a shorted capacitor of tetragonal (P4mm) KNbO3 (001) between Fe(001) electrodes, 17 cation planes thick, ending in KO, bcc Fe strained to fit the film, abrupt single-domain model, planes counted from the interface that the polarization points away from
functional: r2SCAN+rVV10
remark: not checked against measurements
LDOS at EF (cation plane 7): 2.1e-05 per eV per cation
LDOS at EF (cation plane 8): 0.0022 per eV per cation
LDOS at EF (cation plane 9): 9.7e-05 per eV per cation
LDOS at EF (cation plane 10): 0.010 per eV per cation
LDOS at EF (cation plane 11): 0.00047 per eV per cation
LDOS at EF (cation plane 12): 0.050 per eV per cation

shorted FeCAP made of (001)-oriented Pca21 ZrO2 and (111)-oriented, titanium-terminated TiN electrodes, 8 cation planes thick, rock-salt TiN strained to fit the film, abrupt single-domain model, polarization counted from cubic fluorite, polarized from bottom to top, with one O moved from the film's outermost layer into the electrode at the top interface, one per 80 Å², neutral cell, planes counted from the interface that the polarization points away from
functional: r2SCAN+rVV10
remark: not checked against measurements; an electrode reconstructed; the defect may be spread over several sites
LDOS at EF (cation plane 7): 0.14 per eV per cation
LDOS at EF (cation plane 8): 0.32 per eV per cation